When P-3m1 Ge2As2Te5(0001)/R-3 SbI3(0001) is calculated with r2SCAN+rVV10 with HSE06 band edges, the barrier height for holes going from Ge2As2Te5 to SbI3 is 1.34 eV and the barrier height for electrons going from SbI3 to Ge2As2Te5 is -0.398 eV.

When I41/a ZrGeO4(001) on Fm-3m SrSe(100) is calculated with r2SCAN+rVV10, the work of separation is 0.536 J m-2, the minimum distance across the interface d_min is 2.45 angstrom and the interfacial dipole is 0.752 eV.

When Pnma CaMnO3(010)/I-4 ZnGa2S4(100) is calculated with r2SCAN+rVV10 with HSE06 band edges, the barrier height for holes going from CaMnO3 to ZnGa2S4 is 0.724 eV and the barrier height for electrons going from ZnGa2S4 to CaMnO3 is -0.938 eV.

We ran r2SCAN+rVV10 with HSE06 band edges on the Fm-3m Ag(111)/C2/m In2Ge2O7(010) contact (remark: this method failed a lab check: a barrier's change between two metals on one substrate) and found that its φ_Bn is 0.697 eV and its φ_Bp is 3.18 eV.

When I4_1/a CaZnF4(001)/Fd-3m Si(110), fit 4 is calculated with r2SCAN+rVV10, the work of separation is 1.31 J m-2, the minimum distance across the interface d_min is 1.67 angstrom and the interfacial dipole is -0.574 eV.

When P42/mnm SnO2(100) on R-3m TlBiS2(10-11) is calculated with r2SCAN+rVV10 with HSE06 band edges, the barrier height for holes going from SnO2 to TlBiS2 is -2.98 eV and the barrier height for electrons going from TlBiS2 to SnO2 is -0.526 eV.

We ran r2SCAN+rVV10 on Fm-3m Al(110)/Cmcm Sr2Ta2O7(010) (remark: this method failed a lab check: work of separation) and found that its work of separation is 1.36 J m-2.

When R3m InSe(0001) on R-3m CaGa2As2(20-25) is calculated with r2SCAN+rVV10, the work of separation is 0.292 J m-2, the minimum distance across the interface d_min is 2.72 angstrom and the interfacial dipole is 0.586 eV.

We ran r2SCAN+rVV10 on Pnma YScO3(110)/Pnnm FeP2(010) and found that its work of separation is 1.32 J m-2, its minimum distance across the interface d_min is 1.62 angstrom and its interfacial dipole is -3.29 eV.

When zircon-type HfO4Si is calculated with DD-RSH-CAM, the calculated DD-RSH-CAM band gap is 8.95 eV. Experiment gives HfO4Si (amorphous) a band gap of 6.0 eV.

When Pm-3m LiTl(110)/Pm-3m ZrIr3(110) is calculated with r2SCAN+rVV10, the work of separation is 3.04 J m-2, the minimum distance across the interface d_min is 2.49 angstrom and the work function of LiTl minus that of ZrIr3 is -1.11 eV.

When P4_2/nmc HfO2(100)/R-3m SrZrN2(10-14) is calculated with r2SCAN+rVV10 with HSE06 band edges, the barrier height for holes going from HfO2 to SrZrN2 is -2.22 eV and the barrier height for electrons going from SrZrN2 to HfO2 is 2.93 eV.

When Im-3m Na(110)/P4/mcc NbTe4(100) is calculated with r2SCAN+rVV10, the work of separation is 1.22 J m-2, the minimum distance across the interface d_min is 2.95 angstrom and the work function of Na minus that of NbTe4 is -1.97 eV.

We ran HSE06+SOC on In0.125Al0.8125Ga0.0625As0.6875P0.3125/Al0.5625Ga0.4375As on GaP0.875Sb0.125(001) and found that its barrier height for electrons going from In0.125Al0.8125Ga0.0625As0.6875P0.3125 to Al0.5625Ga0.4375As is 0.217 eV, its barrier height for holes going from In0.125Al0.8125Ga0.0625As0.6875P0.3125 to Al0.5625Ga0.4375As is -0.266 eV, its calculated energy gap of In0.125Al0.8125Ga0.0625As0.6875P0.3125 is 1.79 eV and its calculated energy gap of Al0.5625Ga0.4375As is 1.74 eV.

When F-43m GaP(110) on R-3m KLaO2(10-14) is calculated with r2SCAN+rVV10 with HSE06 band edges, the barrier height for holes going from GaP to KLaO2 is 0.973 eV and the barrier height for electrons going from KLaO2 to GaP is -1.94 eV.

We ran a dielectric-dependent hybrid+SOC on the β-(Al0.625Ga0.375)2O3/β-(Al0.375Ga0.625)2O3 interface on β-Ga2O3(010) and found that its barrier height for electrons going from β-(Al0.625Ga0.375)2O3 to β-(Al0.375Ga0.625)2O3 is -0.517 eV, its calculated energy gap of β-(Al0.625Ga0.375)2O3 is 6.37 eV and its calculated energy gap of β-(Al0.375Ga0.625)2O3 is 5.78 eV.

We ran r2SCAN+rVV10 on R-3m Bi2Se3(0001)/P2_12_12_1 BaGeO3(001) and found that its work of separation is 0.278 J m-2, its minimum distance across the interface d_min is 2.95 angstrom and its interfacial dipole is 0.398 eV.

When Fm-3m La(111)/P6_3/mmc Tm(0001) is calculated with r2SCAN+rVV10, the work of separation is 2.07 J m-2, the minimum distance across the interface d_min is 3.23 angstrom and the work function of La minus that of Tm is -0.0548 eV.

We ran DFT (r2SCAN) on the a-SiO2/a-HfO2 heterostructure with a ternary oxide interlayer of 50 cation% Ga and 50 cation% P (remark: a learned potential made the glass) and found that its threshold voltage shift is -0.228 V, its added stack thickness Δt is 3.00 angstrom and its energy relative to the crystalline oxide, normalised per cation is -0.335 eV.

We ran r2SCAN+rVV10 on Pmmn Ag3Sn(021)/P6_3/mmc Co(10-10) and found that its work of separation is 2.58 J m-2, its minimum distance across the interface d_min is 2.54 angstrom and its work function of Ag3Sn minus that of Co is -0.386 eV.

When the interface between InTi and amorphous HfO2 is calculated with r2SCAN with HSE06 band edges (remark: a learned potential made the glass; doubtful), the φ_Bp is 4.15 eV.

When R-3m Sr3P2O8(0001)/P6_3mc ZnO(10-10) is calculated with r2SCAN+rVV10, the work of separation is 0.973 J m-2, the minimum distance across the interface d_min is 2.06 angstrom and the interfacial dipole is -2.06 eV.

When I4/mcm Ir3Si(110)/Cmc2_1 ZrGeTe4(010) is calculated with r2SCAN+rVV10 (remark: this method failed a lab check: work of separation), the work of separation is 2.70 J m-2.

When Fm-3m GeTe(111)/P-3m1 SrZn2P2(0001) is calculated with r2SCAN+rVV10, the work of separation is 0.610 J m-2, the minimum distance across the interface d_min is 2.47 angstrom and the interfacial dipole is -0.518 eV.

We ran r2SCAN+rVV10 with HSE06 band edges on P4_32_12 ZnP2(001)/P6_3mc ZnO(10-10) and found that its barrier height for holes going from ZnP2 to ZnO is 1.70 eV and its barrier height for electrons going from ZnO to ZnP2 is 1.30 eV.

When the In(101)/ML TiS3 contact is calculated with r2SCAN+rVV10 with HSE06 band edges (remark: this method failed a lab check: a barrier's change between two contacts, against spectra), the φ_Bn is 0.186 eV and the φ_Bp is 0.929 eV.

We ran r2SCAN+rVV10 on Pm-3m PrMg(110) on R-3m SrUO4(11-20) (remark: this method failed a lab check: work of separation) and found that its work of separation is 2.82 J m-2.

When P6_3/mmc Tl(10-11)/P6_3mc CdS(10-10) is calculated with r2SCAN+rVV10, the minimum distance across the interface d_min is 2.88 angstrom and the interfacial dipole is -1.22 eV.

We ran r2SCAN+rVV10 on the GaSe/MoSTe vdW heterojunction and found that its E_bind is 14.7 meV/Å^2, its separation between the two sheets is 3.75 angstrom and its interfacial dipole is 0.0479 eV.

We ran r2SCAN+rVV10 on I4/mmm MoSi2(001)/P4/nmm BaZrN2(001) and found that its minimum distance across the interface d_min is 3.24 angstrom and its interfacial dipole is 2.25 eV.

When GaSb/InAs0.5Sb0.5 on GaSb(001) is calculated with HSE06+SOC, the barrier height for electrons going from GaSb to InAs0.5Sb0.5 is -0.601 eV, the barrier height for holes going from GaSb to InAs0.5Sb0.5 is 0.0864 eV, the calculated energy gap of GaSb is 0.589 eV and the calculated energy gap of InAs0.5Sb0.5 is 0.0744 eV.

We ran r2SCAN+rVV10 on the MgI2/PtSTe vdW heterojunction and found that its E_bind is 10.8 meV/Å^2, its separation between the two sheets is 3.92 angstrom and its interfacial dipole is -0.115 eV.